First-principles data

Q: What does r²SCAN give for NaCaPbInSe4 [Imma]?
A: The bulk modulus is 51 GPa.

Task: estimate the r²SCAN result for Sc2InC MAX phase.
Answer: bulk modulus 90 GPa

Task: estimate the r²SCAN result for LiBO2 [C2/m].
Answer: bulk modulus 48 GPa

Task: estimate the r²SCAN+rVV10 result for K2HfTe2Cl [P63/mmc].
Answer: bulk modulus 35 GPa

Task: estimate the r²SCAN result for Y4SbTe3 [Pm-3m].
Answer: bulk modulus 66 GPa

Q: What does r²SCAN give for Ti4GeB4N [P-6m2]?
A: The bulk modulus is 220 GPa.

Q: What does r²SCAN+rVV10 give for GePo [P213]?
A: The bulk modulus is 30 GPa.

Q: What does r²SCAN give for TbNiSi2 [Cmcm]?
A: The bulk modulus is 132 GPa.

Q: What does r²SCAN give for Li2AgTaTe4 [P-42m]?
A: The bulk modulus is 14 GPa.

Q: What does r²SCAN give for BaC6Te [R3c]?
A: The bulk modulus is 32 GPa.

Q: What does r²SCAN+rVV10 give for LiTiPtTl [F-43m]?
A: The bulk modulus is 134 GPa.

Q: What does r²SCAN give for Sr7Al6HfO18 [R-3]?
A: The bulk modulus is 90 GPa.

Task: estimate the r²SCAN result for NaAgIn2S4 [Imma].
Answer: bulk modulus 67 GPa

Q: What does r²SCAN give for Ca3Pd3Al [Cmcm]?
A: The bulk modulus is 61 GPa.

Task: estimate the r²SCAN result for CoAl6Si2 [P-62m].
Answer: bulk modulus 104 GPa

Q: What does r²SCAN+U give for MgMnF4 [Cmmm]?
A: The bulk modulus is 100 GPa.